{"compound": "α-cristobalite SiO2(101) with a single-silanol density of 4.9 nm⁻²", "system": "reaction O-BBr2* + H2O → O-BBr(OH)* + HBr (co-reactant's ligand exchange; following O-H* + BBr3 → O-BBr2* + HBr; the grafted B is bonded to one O of the surface), 1.63 nm² cell", "method": "transition-state theory on HSE06-D3(BJ)//r2SCAN+rVV10 with a CCSD(T) cluster correction", "remark": "r2SCAN+rVV10 missed its lab check on barriers", "log10 reaction rate (s⁻¹ per free site, from the gas, 1 Torr, 300 °C)": 4.7, "log10 reaction rate (s⁻¹ per free site, from the gas, 1 Torr, 400 °C)": 4.1, "base-10 log of the elementary-step rate constant, in s⁻¹, from the adsorbed initial state at 100 °C": 5.6, "base-10 log of the elementary-step rate constant, in s⁻¹, from the adsorbed initial state at 200 °C": 7.1, "base-10 log of the elementary-step rate constant, in s⁻¹, from the adsorbed initial state at 300 °C": 8.1, "base-10 log of the elementary-step rate constant, in s⁻¹, from the adsorbed initial state at 400 °C": 8.8}